Simulation summary

We ran r2SCAN+D3(BJ) on Mg$_3$Ti$_5$BiO$_{15}$ (P1, #1) (dopants on mutually distant sites) (remark: doubtful: it includes the strain energy of another functional's geometry) and found that its pair binding energy (negative = bound) is -0.726 eV.

When Ga$_4$B$_4$P$_5$TeSb$_2$ (P1, #1) (dopants on mutually distant sites) is calculated with OFR2 (remark: doubtful: it includes the strain energy of another functional's geometry), the pair binding energy (negative = bound) is 0.065 eV.

We ran vdW-DF3-opt1 on YSb$_7$ (Pm, #6) (dopants on mutually distant sites) (remark: doubtful: it includes the strain energy of another functional's geometry) and found that its pair binding energy (negative = bound) is -0.339 eV.

When Sr$_9$YAg$_4$Zn$_2$ (Cm, #8) (middle pair) is calculated with r2SCAN+SOC (remark: doubtful: it includes the strain energy of another functional's geometry), the pair binding energy (negative = bound) is 0.101 eV.

When MnRu7Si4 (Cc) (far pair) is calculated with r²SCAN (remark: doubtful: it includes the strain energy of another functional's geometry), the pair binding energy (negative = bound) is -0.056 eV.

When Y$_3$Sc$_2$AlPN$_5$ (P1, #1) (dopants close together) is calculated with MS0 (remark: doubtful: it includes the strain energy of another functional's geometry), the pair binding energy (negative = bound) is -0.509 eV.

When In$_4$Ga$_4$SiP$_5$Sb$_2$ (Cm, #8) (dopants close together) is calculated with r2SCAN+rVV10 (remark: doubtful: it includes the strain energy of another functional's geometry), the pair binding energy (negative = bound) is -0.404 eV.

When LuGaB$_2$O$_5$N (P1, #1) (dopants on mutually distant sites) is calculated with r2SCAN+D3(BJ)-ATM (remark: doubtful: it includes the strain energy of another functional's geometry), the pair binding energy (negative = bound) is -0.017 eV.

We ran PET-OMat-S (machine-learned potential) on La$_3$MnRu$_5$Sb$_6$ (Cmm2, #35) (dopants close together) (remark: doubtful: the cell, or its vacuum, may be too small for this result) and found that its pair binding energy (negative = bound) is -0.094 eV.

When Cu10In5B5As2S18 (P1) (close pair) is calculated with r2SCAN+rVV10, the pair binding energy (negative = bound) is -0.086 eV.

When Ti$_4$In$_9$Hg (Pm, #6) (dopants close together) is calculated with r²SCAN (remark: doubtful: the reference from which the result counts may be unsound), the pair binding energy (negative = bound) is 0.031 eV.

When In$_2$B$_{25}$P$_{27}$ (R3m, #160) (dopants on mutually distant sites) is calculated with r²SCAN, the pair binding energy (negative = bound) is -0.999 eV.